Calculations on PbCaLi₂Cl₆ (space group R3, rhombohedral) (-3% uniaxial strain along [0001]) with PET-OMAD-S (machine-learned potential) yield an average volume per atom of 23 Å³ per atom. Calculations on SnGeSSe3 (space group P3m1) (+0.8% biaxial strain in the (0001) plane) with r2SCAN+D3(BJ) yield an energy relative to the unstrained structure of 1.376 meV/atom and a direction-averaged in-plane stress σ_ip (positive for tension) of 1.180 GPa. With DFT (PBEsol), we obtain for BiZnPd₅ (space group P4/mmm, tetragonal) a heat of formation of -0.3 eV atom⁻¹. Calculations on CuMn₅Ge₂ (space group Amm2, orthorhombic) (-3% uniaxial strain along [010]) with PBEsol+DMFT yield a maximum PM-phase persistent d-shell moment of 3.062 Bohr magnetons and a largest unscreened (instantaneous) d-shell local moment of 3.339 Bohr magnetons. With DFT (r2SCAN), we obtain for Sn₂CuAu₂Ni₃ (space group Pm, monoclinic) (+2.4% uniaxial strain along [100]) an average volume per atom of 15 Å³ per atom. With r2SCAN+rVV10, we obtain for Ti2Nb4Ni9 (space group P-1) (remark: doubtful: it includes the strain energy of another functional's geometry) a heat of formation of -0.2 eV atom⁻¹. With MACE-MPA-0 (machine-learned potential), we obtain for NbCo3Al2 (space group P4/mmm) an isotropic shear modulus μ (Hill approximation) of 93.06 GPa, an E_Hill of 239.8 GPa, a C11 of 290.4 GPa, a C12 of 120.0 GPa, a C13 of 144.6 GPa and a C33 of 303.4 GPa. With SevenNet-0+D3(BJ) (machine-learned potential), we obtain for Cd₂Zn₂SSe₃ (space group P-42₁m, tetragonal) a lowest optical phonon frequency at Γ (imaginary shown as negative) of 34.51 cm-1.